Simulation summary

Within r²SCAN+rVV10//rev-vdW-DF2, the reaction Ru(Me-amd)2(CO)2* → Ru(Me-amd)2(CO)* + CO* on Ru(10-15) precovered with 5.9 Al per nm² (1.69 nm² cell, Me-amd: N,N'-dimethylacetamidinate) (remark: the same calculation in rev-vdW-DF2 missed its lab check on clean surfaces' barriers; only an estimate, as no saddle converged; it binds differently on the clean surface; further bonds break past the saddle) is found to have a ΔE$_{a}$,app (covered − clean), with gas-phase reference states of 1.60 eV. Within rev-vdW-DF2, the reaction Rh(Me-amd)(CO)2* → Rh(CH3NC(CH3)NCH2)(CO)2* + H* on Rh(111) precovered with 23.5 B per nm² (1.57 nm² cell, Me-amd: N,N'-dimethylacetamidinate) (remark: this method missed its lab check on clean surfaces' barriers; the layer has a lower arrangement that the search missed; the surface itself rearranges; the search may have missed a lower arrangement of the layer; it binds differently on the clean surface; the clean surface's cell may differ in width) is found to have a ΔE$_{a}$,app (covered − clean), with gas-phase reference states of 0.40 eV.